Computed values

Compound; Symmetry; Case; Theory; Remark; Result
ordered In0.5Ga0.25Al0.25As; Cm, no. 8; -; optB88-vdW; doubtful: the gap is so narrow that the bands may be crossed or inverted; calculated band-gap energy 0.08 eV
Au3CuSn2Sb2; P2, no. 3; superlattice with 2/2 periodicity; r²SCAN+rVV10; doubtful: it includes the strain energy of another functional's geometry; formation energy -0.05 eV atom⁻¹
molybdenum disulfide; -; nanosheet, bilayer, 180° twist, S above a hollow site; PET-MAD-S 1.6+D3(BJ) (machine-learned potential); -; interlayer binding energy Eb of the two sheets 0.441 J m⁻²
Ti4P2IBr; P-6m2; 1 + 1 superlattice; revTPSS; -; formation energy -0.80 eV atom⁻¹
TaNbO4F2; P4/mmm; 1 + 1 superlattice; PBE; -; average volume per atom 15.5 Å3/atom
Ni2PAs; P-6m2; -; PBE; doubtful: it includes the strain energy of another functional's geometry; formation energy -0.31 eV atom⁻¹
Ru2ZnSn; P4/mmm, no. 123; -; MS2; doubtful: it includes the strain energy of another functional's geometry; formation energy -0.06 eV atom⁻¹
ordered In0.5Al0.25Ga0.25P0.5As0.5; Pm, no. 6; superlattice with 1/1 periodicity; LDA; -; calculated band-gap energy 0.52 eV
RuPtIr2Co2; Pm; 1 + 1 superlattice; PW91; -; "density of electronic states g(E) within roughly 0.4 eV on either side of the Fermi level 1.204 states/eV per atom; spin polarization ratio near the Fermi energy -10.03 %; largest local spin magnetic moment μ_spin 1.483 μB"
CuAu-I-type GaSb0.5As0.5; -; superlattice with 1/1 periodicity; PBE; -; "calculated density 5.206 g/cm³; mean nearest-neighbour (NN) spacing 2.564 Å; unit-cell edge length a 4.233 Å; length of lattice vector c 5.983 Å; mean interatomic distance between arsenic and its 4 nearest neighbouring atoms 2.534 Å; mean interatomic distance between antimony and its 4 nearest neighbouring atoms 2.652 Å"
Y2Te2Se; -; sheet, two layers, turned 180°, Te over Y; PET-OMAD-S+D3(BJ) (machine-learned potential); -; interlayer binding energy Eb of the two sheets 0.612 J m⁻²
HfNbVTiSi8; Amm2, no. 38; superlattice with 2/2 periodicity; SevenNet-l3i5 (machine-learned potential); -; "arithmetic mean of the Voigt and Reuss shear moduli 60.95 GPa; E_VRH 162.0 GPa"
ordered Hf0.25Zr0.25Ti0.5Si; Pm, no. 6; superlattice with 1/1 periodicity; PBEsol; -; formation energy -0.88 eV atom⁻¹
calcium chloride; -; nanosheet, two monolayers in the same orientation, chlorine above chlorine; optB88-vdW; -; E_vac − E_VBM 8.17 eV
NiRuSi4; P4/nmm, no. 129; superlattice with 2/2 periodicity; PBEsol; -; formation energy -0.42 eV atom⁻¹
HfSTe; -; nanosheet; PBEsol; -; density of electronic states g(E) within roughly 0.2 eV on either side of the Fermi level 0.238 states/eV per atom
AgNi2Sn; Pmm2; -; MACE-MPA-0 (machine-learned potential); -; "arithmetic mean of the Voigt and Reuss shear moduli 32.74 GPa; E_VRH 89.93 GPa; maximum phonon frequency at Γ (simulation cell) 204.3 cm⁻¹"
tin diselenide; -; nanosheet, two monolayers in the same orientation, selenium above selenium; PBE+D3(BJ); -; E_vac − E_VBM 5.93 eV
Au2CuPdIn3Sn; Pm, no. 6; superlattice with 2/2 periodicity; PBE; -; average volume per atom 20.6 Å3/atom
ordered Al0.5Ga0.5P; P3m1, no. 156; superlattice with 3/3 periodicity; PBE; -; average volume per atom 20.9 Å3/atom
Fe4Co2AgAu; Pmmm; 1 + 1 superlattice; PBEsol; doubtful: it includes the strain energy of another functional's geometry; formation energy 0.19 eV atom⁻¹
Mg3Zn3S2Se4; Pmn2_1, no. 31; superlattice with 2/2 periodicity; r2SCAN; -; average volume per atom 23.2 Å3/atom
Pb4C2SnGe; P3m1; 1 + 1 superlattice; PBE; -; formation energy 0.90 eV atom⁻¹
Ta4Nb2C3N3; P-62m, no. 189; superlattice with 2/2 periodicity; PBEsol; -; formation energy -0.83 eV atom⁻¹